DFT results

In2La6NF (space group Fm-3m, cubic); r2SCAN+rVV10; bulk modulus K 64 GPa
intermetallic Zr3Zn4Al2 (space group C2/m, monoclinic); r2SCAN; bulk modulus K 116 GPa
VO2F (space group P1); r2SCAN; bulk modulus K 28 GPa
samarium zinc germanide Sm2Zn6Ge3 (space group P-62m, hexagonal); r2SCAN; bulk modulus K 88 GPa
intermetallic Sc2MgIn5 (space group Pbam, orthorhombic); r2SCAN; bulk modulus K 66 GPa
La2Ir4As3P (space group P-4m2); r2SCAN; bulk modulus K 167 GPa
intermetallic Ag5Zn2Al2 (space group P-1, triclinic); r2SCAN; bulk modulus K 89 GPa
Mn5SbP6O24 (space group P1, triclinic); r2SCAN+U; bulk modulus K 130 GPa